Calculated properties

Compound, Space group, Case, Theory, Remark, Result
garnet Y3Al5O12, -, "interstitial sodium diffusion, q = +1", CCSD(T) embedded in RPA+, this method missed its lab check, barrier height for migration in the [1 -1 1] direction 0.42 eV
monoclinic La5Nb2O12, "C2/m, no. 12", "interstitial lanthanum diffusion, ion charge: 3, path: the easiest", HSE06 on a learned potential's paths, -, migration barrier 1.93 eV